## rock-salt MgO, substitutional Gd impurity at the Mg site (Gd_Mg), q = +1
GGA-PBEsol results
Gd–O distance to the 6 nearest O neighbors: 2.20 Å
harmonic gadolinium–oxygen stretch constant for the 6 closest oxygen atoms: 7.0 eV/Å²

## alpha-Al2O3, substitutional Gd impurity at the Al site (Gd_Al), charge-neutral
r²SCAN results
Gd–O distance to the 3 nearest O neighbors: 2.08 Å
harmonic gadolinium–oxygen stretch constant for the 3 closest oxygen atoms: 16.3 eV/Å²
interatomic distance r between Gd and its 4th–6th closest O atoms: 2.34 Å
bond-stretching force constant k between Gd and its 4th through 6th closest O atoms: 3.2 eV/Å²